Computed values

Calculations on orthorhombic Ni-Cu-Al compound NiCu₂Al₄ in Cmmm with DFT (PBEsol) yield a lowest ω_opt(Γ) (< 0 if imaginary) of 102.4 1/cm.